Q: What does r2SCAN + T-matrix and Boltzmann transport give for the point defect Sn<sub>C</sub> in 4H-SiC [P6<sub>3</sub>mc] (4H polytype, C(h) site, q = +2, no phonon-carrier scattering, defect concentration 1×10²⁰ cm⁻³, directionally averaged) (remark: this method missed its lab check on dopants that give free carriers; the defect's scattering is probably a little low; rough, as its electronic state depends on the k-points)?
A: The k<sub>L</sub> (T = 300 K, boundary scattering length 20 nm) is 21.2 W/(m·K), the k<sub>L</sub> (T = 300 K, boundary scattering length 100 nm) is 38.2 W/(m·K) and the k<sub>L</sub> (T = 300 K, boundary scattering length 1000 nm) is 54.0 W/(m·K).

Q: What does r2SCAN + T-matrix and Boltzmann transport give for the point defect Sc<sub>Ga</sub> in rhombohedral ZnInGaO<sub>4</sub> [R3m] (ordered structure, neutral charge state, defect concentration 1×10²⁰ cm⁻³) (remark: this method missed its lab check; the real, disordered material conducts heat much less well)?
A: The lattice thermal conductivity perpendicular to the c axis at 300 K is 26.6 W/(m·K) and the phonon thermal conductivity parallel to the c-axis at T = 300 K is 19.4 W/(m·K).

Q: What does PBEsol (partly with r2SCAN force constants) + T-matrix and Boltzmann transport give for the point defect I<sub>C</sub> in cubic C [Fd-3m] (charge state +1, free-carrier scattering neglected) (remark: the same calculation in r2SCAN missed its lab check on dopants that give free carriers; rough, as it's largely extrapolated to long waves; from a small supercell, whose images affect the defect strongly; the force constants are rough)?
A: The phonon thermal conductivity at 300 K and a defect density of 1 × 10²¹ cm⁻³ is 85.9 W/(m·K).

Task: estimate the PBEsol (partly with r2SCAN force constants) + T-matrix and Boltzmann transport result for the point defect As<sub>Al</sub> in w-AlN (neutral charge state, isotropic average) (remark: the same calculation in r2SCAN missed its lab check).
Answer: lattice thermal conductivity at 300 K for a defect concentration of 1 × 10¹⁷ cm⁻³ 311 W/(m·K), κ<sub>L</sub> at 300 K with 1 × 10¹⁸ defects/cm³ 296 W/(m·K), phonon contribution to the thermal conductivity at 300 K with 1 × 10¹⁹ defects per cm³ 230 W/(m·K), lattice contribution to the thermal conductivity at 300 K with 1 × 10²⁰ defects per cm³ 106 W/(m·K) and phonon thermal conductivity at 300 K and a defect density of 1 × 10²¹ cm⁻³ 31.8 W/(m·K)